Computed values

Within PBEsol, a neutral vacancy on the In sublattice (site 4 of 6) in In₆AlSb₇ in P1 (28-atom supercell, referenced to the pure elements) (remark: doubtful) is found to have an E_form of 2.21 eV.